Calculated properties

## NaTlO2 (R-3m, No. 166), biaxial ε∥ = -2%, (0001) plane
PET-MAD-S 1.6 (machine-learned potential) results
energy relative to the unstrained cell: 7.680 meV/atom
mean in-plane stress, positive in tension: -4.702 GPa